monoclinic Rb3 Sc1 Te3 [No. 12] / r2SCAN / net magnetization: 0.00 Bohr magnetons per atom
orthorhombic La2 P2 S2 Si1 [No. 74] / r2SCAN / net magnetization: 0.00 Bohr magnetons per atom
orthorhombic In1 Sc2 Se4 [No. 63] / r2SCAN / net magnetization: 0.00 Bohr magnetons per atom
trigonal F6 Mg1 Sr2 [No. 164] / r2SCAN0 / net magnetization: 0.00 Bohr magnetons per atom
orthorhombic Ag1 Cs3 Ga1 Sb3 Zn1 [No. 31] / HSE06+D3 / net magnetization: 0.00 Bohr magnetons per atom
hexagonal Au1 Pa1 Sn1 [No. 194] / PBEsol (remark: the magnetic order is undecided) / net magnetization: 0.00 Bohr magnetons per atom
tetragonal Al1 As4 Ge1 In1 Mg1 [No. 82] / r2SCAN / net magnetization: 0.00 Bohr magnetons per atom
tetragonal Ag2 Be1 Si1 Te4 [No. 121] / HSE06+D3 / net magnetization: 0.00 Bohr magnetons per atom
Cu4Ga3Ge [R3] / r2SCAN / net magnetization: 0.00 Bohr magnetons per atom
tetragonal B2 Co2 Li1 [No. 139] / r2SCAN / net magnetization: 0.00 Bohr magnetons per atom
D03 LaMg3 / r2SCAN / net magnetization: 0.00 Bohr magnetons per atom
orthorhombic B1 Co4 Ge1 [No. 62] / r2SCAN (remark: the magnetic order is undecided) / net magnetization: 0.00 Bohr magnetons per atom
monoclinic ordered Cs2Hg1.5Zn1.5GeSe6 [No. 15] / r2SCAN / net magnetization: 0.00 Bohr magnetons per atom
orthorhombic lutetia [No. 60] / r2SCAN / net magnetization: 0.00 Bohr magnetons per atom
trigonal C1 I1 N1 Pb1 [No. 156] / optB86b-vdW / net magnetization: 0.00 Bohr magnetons per atom
tetragonal As2 Co2 Rb1 [No. 139] / r2SCAN / net magnetization: 0.00 Bohr magnetons per atom
tetragonal Ce1 O4 Ti1 [No. 141] / r2SCAN+U / net magnetization: 0.00 Bohr magnetons per atom
In2Al3Sb5 [C2] / r2SCAN+rVV10 / net magnetization: 0.00 Bohr magnetons per atom
cubic Hf1 Zn1 [No. 221] / r2SCAN / net magnetization: 0.00 Bohr magnetons per atom
monoclinic Cu1 La1 O3 [No. 12] / r2SCAN+U (remark: the magnetic order is undecided) / net magnetization: 0.10 Bohr magnetons per atom
trigonal Cd1 Mo1 O6 Ti1 [No. 143] / r2SCANh / net magnetization: 0.00 Bohr magnetons per atom
orthorhombic calcium gallate [No. 33] / r2SCAN / net magnetization: 0.00 Bohr magnetons per atom
CdIn2SnP4 [I-4] / HSE06+D3 / net magnetization: 0.00 Bohr magnetons per atom
orthorhombic magnesium selenide [No. 63] / r2SCAN+rVV10 / net magnetization: 0.00 Bohr magnetons per atom
orthorhombic Ag1 Na5 P2 [No. 31] / r2SCAN / net magnetization: 0.00 Bohr magnetons per atom
monoclinic B1 O3 W1 [No. 15] / r2SCAN+U / net magnetization: 0.00 Bohr magnetons per atom
cubic sodium phosphide [No. 225] / r2SCANh / net magnetization: 0.00 Bohr magnetons per atom
RbCa2Y3In2Te8 [C2/m] / r2SCAN / net magnetization: 0.00 Bohr magnetons per atom
MgHf3Co4Sb4 [P-43m] / r2SCAN (remark: the magnetic order is undecided) / net magnetization: 0.13 Bohr magnetons per atom
trigonal Al1 Be2 Cu1 O4 [No. 164] / r2SCAN / net magnetization: 0.00 Bohr magnetons per atom
cubic Ge1 Ni1 Te1 [No. 198] / r2SCAN / net magnetization: 0.00 Bohr magnetons per atom
trigonal calcium metatantalate [No. 162] / HSE06 / net magnetization: 0.00 Bohr magnetons per atom